Task: estimate the DFT-r2SCAN result for Hf₃PtN(023) surface (space group Cmcm).
Answer: surface energy 2.23 J/m²

Q: What does DFT-r2SCAN give for LaPd₃Pt₂(213̄0) surface (space group P6/mmm)?
A: The surface energy is 1.51 J/m².

Q: What does DFT-r2SCAN give for ZrTa₂B₄(112) surface (space group Immm)?
A: The surface energy is 3.09 J/m².

Task: estimate the DFT-r2SCAN result for Ca₇MgV₈O₁₆(100) surface (space group C2/m) (remark: may be polar).
Answer: surface energy 1.03 J/m²

Task: estimate the DFT-r2SCAN result for OsSi₁₅C₁₆(001) surface (space group Cm) (remark: may be polar).
Answer: surface energy 2.49 J/m²

Q: What does r²SCAN+rVV10 give for BaIn₂P₂(102̄) surface (space group P2₁/m)?
A: The surface energy is 0.75 J/m².

Q: What does DFT-r2SCAN give for kappa-Zr₉Mo₄B(303̄1) surface?
A: The surface energy is 2.12 J/m².

Task: estimate the DFT-r2SCAN result for L12 ScPt₃(211) surface.
Answer: surface energy 2.22 J/m²

Task: estimate the DFT-r2SCAN result for GdRu₂B₂(101) surface (space group Fddd).
Answer: surface energy 2.03 J/m²

Q: What does DFT-PBEsol give for Pd₂B(110) surface (space group Pnnm)?
A: The surface energy is 1.60 J/m².

Task: estimate the RPBE result for Ni₂₀Ga₃B₆(111) surface (space group Fm3̄m) (ISPIN = 1).
Answer: surface energy 1.71 J/m²

Q: What does r²SCAN+rVV10 give for GaGe₆Te₈(112̄3) surface (space group R3̄) (remark: perhaps lowered by a distortion)?
A: The surface energy is 0.26 J/m².

Task: estimate the DFT-r2SCAN result for Cu₅As₂(011) surface (space group Ibam) (remark: perhaps lowered by a distortion).
Answer: surface energy 0.60 J/m²

Task: estimate the r²SCAN+rVV10 result for MgSnAsP(211) surface (space group I2₁2₁2₁).
Answer: surface energy 0.90 J/m²

Task: estimate the DFT-r2SCAN result for BaNiO₂(111) surface (space group Cmcm) (ISPIN = 1).
Answer: surface energy 1.14 J/m²

Task: estimate the DFT-r2SCAN result for the (101) surface of Zr2Ta2C3 (space group C2/m).
Answer: surface energy 2.27 J/m²